Calculated properties

* SrCaHf₂O₆ (P4/mmm), constrained to the SrPbHf₂O₆ lattice: HSE06@PBE calculated smallest valence-to-conduction band gap at the same k-point 5.875 eV
* Ge₅Si (Imm2), (001) biaxial strain, ε = +1%: r2SCAN0 (remark: doubtful: the step to a band edge, which was taken from another method's bands, may not hold here) calculated smallest valence-to-conduction band gap at the same k-point 1.892 eV
* Mg₂SnSiN₄ (I4̄): GGA-PBEsol calculated smallest valence-to-conduction band gap at the same k-point 2.421 eV
* zircon-type HfSiO₄: HSE06@PBE calculated smallest valence-to-conduction band gap at the same k-point 7.659 eV
* BaSrZr₂O₆ (Pmm2), (001) biaxial strain, ε = -0.75%: HSEsol calculated smallest valence-to-conduction band gap at the same k-point 5.105 eV
* ordered InP₀.₅As₀.₅ (P4̄m2), -1% axial strain in the [001] direction: GW (G0W0 from PBE) calculated smallest valence-to-conduction band gap at the same k-point 0.570 eV
* ordered In₀.₆₂₅Ga₀.₃₇₅Se (P3m1), +2.4% shear, axes [0001] and [11̄00]: HSE06@PBE calculated smallest valence-to-conduction band gap at the same k-point 1.012 eV
* HAlO2 (Cmc21): HSE06@PBE calculated smallest valence-to-conduction band gap at the same k-point 7.228 eV
* ordered Mg₀.₅Cd₀.₅S (R3m): RPBE calculated smallest valence-to-conduction band gap at the same k-point 1.990 eV
* 4H-SiC, +2% biaxial strain in (0001), no Poisson relaxation: GFN1-xTB (tight binding) calculated smallest valence-to-conduction band gap at the same k-point 3.127 eV; vs experiment: unstrained SiC (3C, F-43m): smallest direct gap = 6.0 eV (298 K)
* La2TiRuO6 (P4/mmm): GGA-PBE (remark: doubtful: the gap is so narrow that the bands may be crossed or inverted) calculated smallest valence-to-conduction band gap at the same k-point 0.679 eV
* GeS, sheet: PBE0@PBE calculated smallest valence-to-conduction band gap at the same k-point 3.317 eV